First-principles data

Na2Pb3Br8 (space group C2/m), (31-1) surface by r²SCAN+rVV10 → surface energy 0.19 J/m²
orthorhombic Bi₂SiO₅ (space group Cmc2₁) by r²SCAN+rVV10 → density 7.96 g/cm³, energy above competing phases 2 meV/atom, cohesive energy 5.04 eV/atom
PbAs₂O₆ (space group P3̄1m) by r2SCAN → density 6.57 g/cm³, energy above competing phases -67 meV/atom, cohesive energy 4.24 eV/atom [observed: density = 6.42 g/cm³ (288 K, specific gravity 15/15 C, crystalline salt)]
V₆AlSn (space group Pm3̄) by r2SCAN → elongation of the equilibrium shape 1, flatness of the equilibrium shape 1, mean surface energy of the equilibrium shape 2.07 J/m², formation energy of a 5 nm particle 0.088 eV per atom, sphericity of the equilibrium shape 0.97
AgMg₂GaS₄ (space group Pmn2₁) by G₀W₀@r²SCAN (with r²SCAN's spin-orbit coupling added) → theoretical least direct gap by G0W0 with spin-orbit coupling 3.93 eV, theoretical excess of the least direct gap over the band gap by G0W0 with spin-orbit coupling 0.00 eV
MgHg₃S₄ (space group P4̄3m) by r²SCAN+rVV10 → density 6.32 g/cm³, energy above competing phases 54 meV/atom, cohesive energy 2.58 eV/atom
wadsleyite (Mg₂SiO₄), B interstitial by r2SCAN → volume that one added B atom takes up 20.6 Å³, change of the cell's net moment with one B atom added 1 μB
K₃Au₃Sb₂ (space group R3̄m) by r²SCAN+rVV10 → density 6.70 g/cm³, energy above competing phases -31 meV/atom, cohesive energy 2.96 eV/atom